Computed values

Q: What does G0W0@HSE06 with spin-orbit coupling give for BiTlLi$_{2}$ (P6$_{3}$/mmc) (start: HSE06)?
A: The margin of the class by G0W0 is 0.30 eV, the inversion energy by G0W0 (negative if inverted) is -0.39 eV and the lasting inversion energy by G0W0 is -0.30 eV.

Task: estimate the DFT-r2SCAN result for Os$_{2}$Na$_{3}$Sb$_{5}$ (Pc) (ISPIN = 1).
Answer: energy of formation 0.02 eV/atom

Task: estimate the DFT-r2SCAN result for HgCuO$_{2}$ (I4$_{1}$/a).
Answer: net moment 0.00 μB/atom

Q: What does DFT-r2SCAN give for Sr$_{5}$O$_{4}$ (Cmcm)?
A: The net moment is 0.00 μB/atom.

Task: estimate the DFT-r2SCAN result for Sc$_{2}$SrO$_{2}$ (P4/mmm).
Answer: density 3.36 g/cm³, energy above competing phases 89 meV/atom, cohesive energy 5.59 eV/atom and states at Fermi level 0.40 per eV per atom

Task: estimate the DFT-r2SCAN result for GeN (Pnnm).
Answer: density 4.91 g/cm³ and cohesive energy 4.37 eV/atom

Task: estimate the r2SCAN+U result for Sr3VO5 (Imma).
Answer: energy of formation -2.92 eV/atom

Q: What does r2SCAN+rVV10 give for MgAl2Se4 (P-3m1)?
A: The shear modulus is 21 GPa and the Young's modulus is 52 GPa.

Task: estimate the DFT-r2SCAN result for a WSi$_{2}$(101) slab (Pnma).
Answer: work function 4.50 eV
As measured, WSi2 (I4/mmm) has a work function of 4.62 eV.

Task: estimate the DFT-PBEsol result for Ga$_{5}$CrTa$_{12}$C$_{6}$ (P$\bar{6}$2m).
Answer: volume 13.9 Å³/atom

Q: What does r2SCAN+rVV10 give for In$_{2}$GeSe (I$\bar{4}$2d)?
A: The density is 5.42 g/cm³, the energy above competing phases is 15 meV/atom and the cohesive energy is 3.33 eV/atom.

Task: estimate the DFT-r2SCAN result for ZrGa$_{2}$O$_{3}$ (P2$_{1}$/c).
Answer: energy of formation -2.41 eV/atom

Q: What does DFT-r2SCAN give for TcSc$_{2}$O$_{5}$ (C2/c)?
A: The lead of the best altermagnetic order over the best other is -1.5 meV per magnetic atom.

Task: estimate the DFT-r2SCAN result for CoFe$_{6}$Ge (R$\bar{3}$m).
Answer: energy of formation -0.08 eV/atom

Task: estimate the DFT-PBEsol result for VScN$_{2}$ (Fd$\bar{3}$m).
Answer: shear modulus 183 GPa and Young's modulus 445 GPa

Task: estimate the DFT-r2SCAN result for FeBaTe$_{3}$ (P$\bar{1}$).
Answer: largest atomic moment 3.14 μB, magnetisation 0.00 T and lead of parallel spins over the best other order -91 meV per magnetic atom

Task: estimate the r2SCAN+U result for Rh$_{2}$Ni$_{2}$O$_{5}$ (Pnma).
Answer: largest atomic moment 1.65 μB, magnetisation 0.00 T and lead of parallel spins over the best other order -6 meV per magnetic atom

Q: What does DFT-r2SCAN give for CrK$_{3}$H$_{7}$ (Fmm2)?
A: The gain of a spin spiral over the lowest collinear order is 0.0 meV per magnetic atom, the angle from collinear of the spiral's nearest spins that turn is 0.00 ° and the twist of the spin spiral is 0 ° per nm.

Task: estimate the DFT-r2SCAN result for Hf$_{5}$Mg$_{3}$B$_{8}$ (P$\bar{3}$m1).
Answer: density 8.41 g/cm³, energy above competing phases 11 meV/atom, cohesive energy 6.20 eV/atom and states at Fermi level 0.21 per eV per atom

Q: What does r2SCAN+DMFT at 600 K with a fixed double counting, paramagnetic give for Mn$_{3}$TaTi$_{2}$Ge$_{3}$ (Amm2) (double counting: fixed, bands: r2scan, kelvin: 600)?
A: The paramagnet's gap by DMFT is 0.0 eV, the mass enhancement by DMFT is 1.43, the electronic heat capacity coefficient γ by DMFT, per formula unit is 11.6 mJ/(mol K²), the paramagnet's largest lasting local moment along one axis by DMFT is 0.26 μB and the largest instantaneous local moment along one axis by DMFT is 1.84 μB.

Q: What does DFT-r2SCAN give for Nb3Mn (Immm)?
A: The shear modulus is 62 GPa and the Young's modulus is 168 GPa.

Task: estimate the DFT-r2SCAN result for Mn$_{8}$Ca$_{5}$Sr$_{3}$O$_{24}$ (Pm).
Answer: largest atomic moment 2.39 μB, magnetisation 0.00 T and lead of parallel spins over the best other order -55 meV per magnetic atom

Task: estimate the r2SCAN+rVV10 result for Ta$_{3}$Te$_{5}$ (P6$_{3}$/mmc).
Answer: energy of formation -0.27 eV/atom

Task: estimate the DFT-r2SCAN result for V$_{5}$MnN$_{3}$H (Cm).
Answer: volume 9.5 Å³/atom

Q: What does DFT-r2SCAN give for GaInO (P6$_{3}$/mmc)?
A: The energy of formation is -1.01 eV/atom.

Task: estimate the DD-RSH-CAM with spin-orbit coupling result for B1 MgSe.
Answer: theoretical band gap 2.96 eV
Experimentally, MgSe (zincblende, F-43m) has a band gap of 4.0 eV.

Task: estimate the DFT-HSE06 result for LiNa$_{5}$B$_{6}$O$_{12}$ (C2).
Answer: theoretical band gap 6.04 eV

Q: What does DFT-r2SCAN give for a Ru$_{2}$FeB(10$\bar{1}$4) slab (P6$_{3}$/mmc)?
A: The work function is 4.78 eV.

Q: What does DFT-r2SCAN give for MgLiCsCl$_{4}$ (P6$_{3}$)?
A: The energy of formation is -2.16 eV/atom.

Q: What does DFT-r2SCAN give for Mn3TiN3 (P4/nmm)?
A: The largest atomic moment is 3.43 μB, the magnetisation is 0.00 T, the size of the spin polarisation at Fermi level is 0.00 % and the lead of parallel spins over the best other order is -258 meV per magnetic atom.

Task: estimate the r2SCAN+rVV10 result for Ni$_{2}$SeS (P4/nmm).
Answer: net moment 0.00 μB/atom

Q: What does G0W0@HSE06 with spin-orbit coupling give for SnPbS$_{2}$ (R$\bar{3}$m)?
A: The inversion energy by G0W0 (negative if inverted) is 0.43 eV, the margin of the class by G0W0 is 0.43 eV and the lasting inversion energy by G0W0 is 0.43 eV.